Calculated properties

formula & symmetry & functional & remark & ΔE$_{mix}$ vs. Pmm2 HfTi$_{2}$Nb$_{3}$N$_{6}$ and Pmm2 HfTi$_{2}$Ta$_{3}$N$_{6}$ [meV atom⁻¹] \\
\hline
orthorhombic HfTi$_{2}$TaNb$_{2}$N$_{6}$ & No. 25 & DFT-LDA & doubtful: it includes the strain energy of another functional's geometry & 7.455 \\